Computed values

monoclinic InGaZnO4 (IGZO) in P2/m, no. 10, Rh atom occupying a Ga lattice site (RhGa), Ga and Zn ordered in rows, charge 0, spin 1, about Cs symmetry, nucleus: O with 2 Zn at 1.96 to 1.97 Å, 1 Rh at 2.02 Å and 1 Ga at 2.08 Å, 2.02 Å from the atom with the most spin | r²SCAN on HSE06 geometries | ¹⁷O quadrupolar coupling constant C_Q: -2.86 MHz | spin density integrated over the atom's Voronoi cell: 0.199 electrons
low quartz (silica), Sn–Ge complex (SnSi–GeSi), charge -1, spin 1/2, about C1 symmetry, nucleus: O with 1 Si at 1.59 Å and 1 Sn at 2.02 Å, 2.02 Å from the atom with the most spin | HSE06 hybrid DFT (remark: a lower, rearranged state exists; the sign means little, as η is near 1) | ¹⁷O quadrupolar coupling constant C_Q: 3.77 MHz | η: 0.99
ordered Hf0.5Zr0.5O2 in Pc, no. 7, H–Si complex (H_i–Si_Hf), polar orthorhombic phase, Hf and Zr in alternate (001) planes, charge 0, spin 1/2, about C1 symmetry, nucleus: O with 1 Si at 1.64 Å, 1 Hf at 2.21 Å and 1 Zr at 2.22 Å, 1.64 Å from the atom with the most spin | PBEsol on HSE06 geometries (remark: this charge is never the stable one; the sign means little, as η is near 1) | ¹⁷O quadrupolar coupling constant C_Q: -2.69 MHz
α-alumina, C–C complex (CO–CO), charge -1, spin 1/2, about C1 symmetry, nucleus: O with 4 Al at 1.83 to 2.10 Å, 3.56 Å from the atom with the most spin | DD-PBE0 on HSE06 geometries (remark: the sign means little, as η is near 1) | ¹⁷O quadrupolar coupling constant C_Q: -1.96 MHz